First-principles data

HSE06 run on zinc monoxide (ZnO) (P3m1), +3.6% biaxial strain in (0001), no Poisson relaxation finished: reflectance (589 nm) = 12.75 %, refractive index at a wavelength of 589 nm = 2.111, k (589 nm) = 0.001, refractive index at a wavelength of 193 nm = 1.903, k (193 nm) = 0.388 [measured: unstrained ZnO (wurtzite, P63mc): refractive index = 2 (300 K)]
SCAN+rVV10 run on magnesium metasilicate post-perovskite (Cmcm), (001) in-plane biaxial strain of -2% finished: reflectance (589 nm) = 7.538 %, refractive index at a wavelength of 589 nm = 1.757, k (589 nm) = 0.000, refractive index at a wavelength of 193 nm = 1.950, k (193 nm) = 0.010 [measured: unstrained MgSiO3 (phase not stated): refractive index = 1.65 (at 589 nm)]
r2SCAN run on Nb₅Mn₃ (P4/mmm) finished: reflectance (589 nm) = 64.59 %, refractive index at a wavelength of 589 nm = 4.485, k (589 nm) = 4.537, refractive index at a wavelength of 193 nm = 1.055, k (193 nm) = 3.056
AM05 run on V₂Ag₅ (I4/mmm), lattice parameters set to Ti₂Ag₅ values finished: reflectance (589 nm) = 65.11 %, refractive index at a wavelength of 589 nm = 2.215, k (589 nm) = 3.881, refractive index at a wavelength of 193 nm = 0.892, k (193 nm) = 1.642